formula  space group  functional  reflectivity for light of wavelength 450 nm [%]  reflectivity for light of wavelength 550 nm [%]  reflectivity for light of wavelength 633 nm [%]  reflectivity for light of wavelength 650 nm [%]
Y6Pd2Ag  Immm  r²SCAN  54  57  56  57
HoPtGa  Pnma  r²SCAN  40  47  52  52
CrB-type ZrPt  -  r²SCAN  47  49  53  54
Y6SbAs3Se2  C2/m  r2SCAN+rVV10  33  27  25  25
ScAgGe  P-6m2  r²SCAN  51  51  48  47
BaCu5In  I-4m2  r²SCAN  50  54  68  70
La4GaBiN  Cmcm  r2SCAN+rVV10  40  41  42  43
CaNiCu  Cm  r²SCAN  53  56  56  56